Calculated properties

Crystal & Functional & Remark & Result \\
\hline
R$\bar{3}$m Ba$_{3}$P$_{2}$O$_{8}$(0001) covered by Fm$\bar{3}$m RbBr(100) & r2SCAN+rVV10 with HSE06 band edges & - & band offset VBM(RbBr) − VBM(Ba$_{3}$P$_{2}$O$_{8}$) -0.163 eV; band offset CBM(RbBr) − CBM(Ba$_{3}$P$_{2}$O$_{8}$) -1.86 eV \\
Fm-3m RbI(100) on Fd-3m Si(110), fit 4 & r2SCAN+rVV10 with HSE06 band edges & - & band offset VBM(RbI) − VBM(Si) -2.03 eV; band offset CBM(RbI) − CBM(Si) 1.46 eV \\
F$\bar{4}$3m InP(100) covered by Pnma BiCuS$_{2}$(001) & r2SCAN+rVV10 with HSE06 band edges & - & band offset VBM(BiCuS$_{2}$) − VBM(InP) -0.122 eV; band offset CBM(BiCuS$_{2}$) − CBM(InP) -0.302 eV \\
P$\bar{4}$2$_{1}$m BaTe$_{3}$(001) covered by I4mm Pb$_{2}$ZrTiO$_{6}$(110) [perovskite (100)] & r2SCAN+rVV10 with HSE06 band edges & - & band offset VBM(Pb$_{2}$ZrTiO$_{6}$) − VBM(BaTe$_{3}$) 0.622 eV \\
Fd$\bar{3}$m Ge(100) covered by Fm$\bar{3}$m CaSe(100), lattice match 4 & r2SCAN+rVV10 with HSE06 band edges & - & band offset VBM(CaSe) − VBM(Ge) -1.75 eV; band offset CBM(CaSe) − CBM(Ge) 0.424 eV \\
P6$_{3}$/mmc MoTe$_{2}$(0001) covered by Pnma PbCl$_{2}$(101) & r2SCAN+rVV10 with HSE06 band edges & - & band offset VBM(PbCl$_{2}$) − VBM(MoTe$_{2}$) -2.24 eV; band offset CBM(PbCl$_{2}$) − CBM(MoTe$_{2}$) 0.814 eV \\
P6$_{3}$/mmc WSe$_{2}$(0001) covered by I4/mmm Sm$_{2}$O$_{2}$Te(101) & r2SCAN+rVV10 with HSE06 band edges & 4f levels left out & band offset VBM(Sm$_{2}$O$_{2}$Te) − VBM(WSe$_{2}$) 0.438 eV; band offset CBM(Sm$_{2}$O$_{2}$Te) − CBM(WSe$_{2}$) 1.05 eV \\
R$\bar{3}$m B$_{6}$O(10$\bar{1}$1) covered by Fm$\bar{3}$m Rb$_{2}$Te(111) & r2SCAN+rVV10 with HSE06 band edges & - & band offset VBM(Rb$_{2}$Te) − VBM(B$_{6}$O) 0.233 eV; band offset CBM(Rb$_{2}$Te) − CBM(B$_{6}$O) -0.0501 eV \\